Simulation summary

DFT (r2SCAN) gives a Fe5Nb2Zr(12-32) slab in R3m a surface energy of 2.52 J/m². DFT (r2SCAN) predicts that a K3AsSe2S2(010) slab in Pnma has a surface energy of 0.21 J/m².